optB88-vdW//r²SCAN+rVV10 gives the reaction RuO4 → RuO4* (in which the surface's Si-N bond parts) at a full inhibitor layer of acetic acid (bound by AcOH + NH2* → C2H3O2* + NH3; 4.3 per nm²) on a-Si3N4 surface bearing 4.3 NH2 groups and 4.3 NH groups per nm² (1.16 nm² cell) (remark: not checked against measurements; from a constrained structure, not a true saddle; its edge-sharing tetrahedra may be unusually reactive; its electronic state is in doubt; one patch of a glass that a learned potential made; the slab has a lower form) an energy of the transition state with respect to the separated reactants of 3.56 eV, an activation energy Ea referenced to the adsorbed state of 4.28 eV and a ΔE‡ shift of the TS level by the inhibitor (inhibited − uninhibited, best site on each) of 3.37 eV. ωB97M-V/SMD//B3LYP-D4 gives the aqueous Ge–Si cleavage reaction between OH⁻ and Ge(OSiH3)3-SiH3 (a molecular model of SiGe with a native oxide overlayer) (3 further explicit waters, etchant at 1 mol/L, associative path) (remark: this method missed its lab check) an electronic energy ΔE of the product complex referenced to the free reactants of -124.2 kJ/mol.